Crystal	Symmetry	System	Method	Remark	Result
Ruddlesden-Popper Ba2ZrO4	I4/mmm, #139	substitutional bismuth on the zirconium site (BiZr), 1 of 5 replaced	DFT-PBEsol	-	lattice constant a 4.223 Å; lattice constant c 13.42 Å; mean distance from the doped site to its 6 nearest neighbours 2.214 Å; change in volume per atom 1.935 %
TiVO4	Cmmm	(010) surface, 9.8 Å film	AM05	-	density of states within about 0.2 eV of the Fermi level 0.360 states/eV per atom; spin polarisation near the Fermi level 98.53 %; largest spin moment on one atom 1.316 μB
K2PtH4	I4/mmm, #139	(100) surface, 11.3 Å thick film	DFT-PBE	-	electron affinity 2.06 eV
lanthanum sulfide	Pnma, #62	(010) surface, 6.1 Å thick film	DFT (LDA)	-	surface energy 1.00 J/m2
Cd2AsPSe6	-	neutral Cd vacancy (site 2 of 2) in a sheet, 30-atom cell, from the pure elements	DFT-PBEsol	doubtful	formation energy 2.72 eV
Hf2TiS3Se3	P3m1, #156	-	PBE+D3(BJ)	-	formation energy -1.41 eV/atom
Mg2SnSiN4	I-4, #82	(100) surface, 11.8 Å thick film	HSE06@PBE	-	electron affinity 5.27 eV
NbTiCN	I-4m2, #119	-	MACE-MPA-0 (machine-learned potential)	-	bulk modulus 295 GPa